First-principles data

crystal, symmetry, case, theory, remark, surface energy [J/m²]
magnesium molybdate(01-1) surface, P-1, -, r²SCAN+rVV10, -, 0.50
alpha-dicesium molybdate(101) surface, Pnma, -, r2SCAN, -, 0.22
SiNH, R3m, (0001) surface, r²SCAN+rVV10, -, 0.12
Ni2Sn2Zn(01-12) surface, P-3m1, no spin, r2SCAN, -, 0.95
F32LiPa4Tl11(111) surface, Imm2, -, r2SCAN, -, 0.15
MnO12Sr3Ti4(001) surface, P42/nmc, -, r²SCAN+U, may be polar, 1.20
F6O12W5(1-10) surface, P1, -, r²SCAN+rVV10, -, 1.06
GaIr4Sc5(151) surface, Cmmm, -, r2SCAN, -, 1.80